Compound, Symmetry, Case, Functional, Remark, Hole mass (harmonic mean over directions) [m_e]
BaSr2Zr3O9, P-3m1, -, GGA-PBE, doubtful, 1.316
zinc-blende AlP, F-43m, -0.8% biaxial strain in the (111) plane, WC, -, 0.344
ordered AlSe0.5S0.5, Pmn2_1, -, DFT-LDA, -, 0.840
Na2TaAsO6, R-3, -, GGA-PBE, -, 2.239